Calculated properties

Crystal  Space group  System  Functional  Remark  Result  experimental value
Ta2V3  Fmmm  under 12 GPa  HSE06  without LO-TO splitting  ω_max(Γ) 283 1/cm  -
chalcopyrite CdSiAs2  -  -  r2SCAN  -  ρ 5.033 g cm⁻³; ⟨dNN⟩ 2.436 Å; a 5.918 Å; length of lattice vector c 10.94 Å; average nearest-neighbor distance at the 4-coordinate Si site 2.366 Å  density 5.12 g/cm³ (chalcopyrite, from lattice constants), a = 5.885, c = 10.881 Å (chalcopyrite, 298 K)
LaRu2Zn2C  P4/mmm  -  r2SCAN+SOC  -  computed band gap 0.00 eV  -
Na2LiSb  F-43m  -  MACE-MPA-0 (machine-learned potential)  -  bulk modulus 29 GPa  -